[ωB97M-V//r²SCAN+rVV10] XeF2 adsorbed on OH-terminated amorphous SiO2 (4.1 OH nm⁻²), coverage 0.69 per nm², reacted: split into XeF (on O) and F (on Si), 1 Xe-F bond opened (remark: the same calculation in r2SCAN+rVV10 missed its lab check; one small patch, and a learned potential made the glass; the surface is metastable, as it has a lower form; other products may be lower): E_ads for reactive adsorption from the gas phase (negative if exothermic) = -1.03 eV
[rev-vdW-DF2] N2O adsorbed on TiN(111), with a full layer of O in the places of the next N, and H on one O in three, coverage 1.08 per nm², reacted: split into N2 (unbound) and O (on Ti), 1 N-O bond opened (remark: not checked against measurements; an idealized termination; other products may be lower): E_ads for reactive adsorption from the gas phase (negative if exothermic) = -2.94 eV
[HSE06-D3//r²SCAN+rVV10] SiMe3Cl adsorbed on amorphous Al2O3 with 7.2 OH per nm², coverage 0.90 per nm², reacted: split into SiC3H9 (on O) and Cl (unbound), 1 Si-Cl bond opened (remark: not checked against measurements; one small patch, and a learned potential made the glass; the surface is metastable, as it has a lower form; other products may be lower): E_ads for reactive adsorption from the gas phase (negative if exothermic) = -1.70 eV
[vdW-DF2] GeCl4 adsorbed on Ru(0001), with a quarter layer of O in hcp hollows (2×2), coverage 0.99 per nm², reacted: split into GeCl2 (on O and Ru) and 2 × Cl (on Ru), 2 Ge-Cl bonds opened (remark: not checked against measurements; other products may be lower): E_ads for reactive adsorption from the gas phase (negative if exothermic) = -2.17 eV
[RPBE-D3//r²SCAN+rVV10] trifluoroacetylacetone (enol) adsorbed on Si(100)-(2×1), with one H on each dimer atom, coverage 0.85 per nm², reacted: C5H6O2F3 (with H from the surface, on Si), 1 O-H bond opened and 1 O-H bond formed (remark: not checked against measurements; other products may be lower): E_ads for reactive adsorption from the gas phase (negative if exothermic) = -1.03 eV
[ωB97M-V//r²SCAN+rVV10] SiMe3Cl adsorbed on hydroxylated monoclinic HfO2(-111), with 2.3 terminal OH and 2.3 bridging OH per nm², coverage 0.76 per nm², reacted: split into SiC3H9 (on O) and Cl (on Hf), 1 Si-Cl bond opened (remark: not checked against measurements; other products may be lower): E_ads for reactive adsorption from the gas phase (negative if exothermic) = -1.98 eV